We ran rev-vdW-DF2 on CH3C(CH2)NH adsorbed on Ni/Si-terminated NiSi(111) and found that its shortest C–Si bond length between adsorbate and surface is 1.92 Å, its shortest N–Si bond length between adsorbate and surface is 1.75 Å, its max. C-C bond length (adsorbate) is 1.54 Å and its intra-adsorbate C–N bond length is 1.47 Å.